compound; space group; system; theory; remark; result
alpha-Al₂O₃; R3̄c, rhombohedral; C in an interstitial position (Cᵢ), charge +1, spin 1/2, about C1 symmetry; hybrid DFT (HSE06); this charge is never the stable one; "integrated spin density summed over all Al sites 0.04 electrons; integrated spin density summed over all C sites 0.72 electrons; integrated spin density summed over all O sites 0.24 electrons"
m-HfO₂; -; Hf-site Al (Al_{Hf}), charge +1, spin 1, about C1 symmetry; DD-PBE0 on HSE06 geometries; a lower, rearranged state exists; "integrated spin density summed over all Al sites -0.01 electrons; integrated spin density summed over all Hf sites -0.06 electrons; integrated spin density summed over all O sites 2.07 electrons"
wurtzite AlN; -; N-site C (C_{N}), charge +1, spin 1, about C1 symmetry; PBEsol on HSE06 geometries; -; "integrated spin density summed over all Al sites 0.23 electrons; integrated spin density summed over all C sites 1.06 electrons; integrated spin density summed over all N sites 0.71 electrons"
rutile GeO₂; -; Ge-site Al (Al_{Ge}), charge 0, spin 1/2, about Cs symmetry; PBEsol on HSE06 geometries; -; "integrated spin density summed over all Al sites 0.00 electrons; integrated spin density summed over all Ge sites -0.03 electrons; integrated spin density summed over all O sites 1.04 electrons"
monoclinic InGaZnO₄; P2/m, monoclinic; Ga-site Al neighboring the O self-interstitial (Al_{Ga}–Oᵢ), Ga and Zn ordered in rows, charge +1, spin 1/2, about Cs symmetry; r2SCAN on HSE06 geometries; -; "integrated spin density summed over all Al sites 0.00 electrons; integrated spin density summed over all Ga sites 0.00 electrons; integrated spin density summed over all In sites 0.01 electrons; integrated spin density summed over all O sites 0.99 electrons; integrated spin density summed over all Zn sites 0.00 electrons"
monoclinic HfZrO₄; Pc, monoclinic; Hf-site Al neighboring an O monovacancy (Al_{Hf}–V_{O}), polar orthorhombic phase, Hf and Zr in alternate (001) planes, charge 0, spin 1/2, on the O site with 2 Hf and 2 Zr at a mean 2.19 Å, about C1 symmetry; DD-PBE0 on HSE06 geometries; -; "integrated spin density summed over all Al sites 0.00 electrons; integrated spin density summed over all Hf sites 0.28 electrons; integrated spin density summed over all O sites 0.31 electrons; integrated spin density summed over all Zr sites 0.41 electrons"
c-Si; -; substitutional Al dopant neighboring Fe in an interstitial position (Al_{Si}–Feᵢ), charge 0, spin 3/2, about Cs symmetry; r2SCAN on HSE06 geometries; -; "integrated spin density summed over all Al sites 0.06 electrons; integrated spin density summed over all Fe sites 2.60 electrons; integrated spin density summed over all Si sites 0.34 electrons"
alpha-quartz SiO₂; P3₂21, trigonal; Si-site Al neighboring Cu in an interstitial position (Al_{Si}–Cuᵢ), charge +1, spin 1/2, about C1 symmetry; hybrid DFT (HSE06); -; "integrated spin density summed over all Al sites 0.00 electrons; integrated spin density summed over all Cu sites 0.77 electrons; integrated spin density summed over all O sites 0.23 electrons; integrated spin density summed over all Si sites 0.01 electrons"
wurtzite GaN; -; Ga-site Al neighboring the N self-interstitial (Al_{Ga}–Nᵢ), charge +2, spin 1/2, about C1 symmetry; PBEsol on HSE06 geometries; -; "integrated spin density summed over all Al sites 0.01 electrons; integrated spin density summed over all Ga sites 0.09 electrons; integrated spin density summed over all N sites 0.89 electrons"